DFT results

[r2SCAN] La4 Sr1 (space group I4/mmm), (110)-oriented surface, 7.8 Å thick layer: calculated band gap = 0.00 eV
[v2-sregTM] VPtGa (space group I4mm), (110) surface, 9.8 Å film: calculated band gap = 0.00 eV
[HISS] Ba2 Ni1 Rh1 (space group R3m), (11-20)-oriented surface, 8.5 Å thick layer: calculated band gap = 0.00 eV
[HSE06] W3OsS4 (space group P-1): calculated band gap = 0.00 eV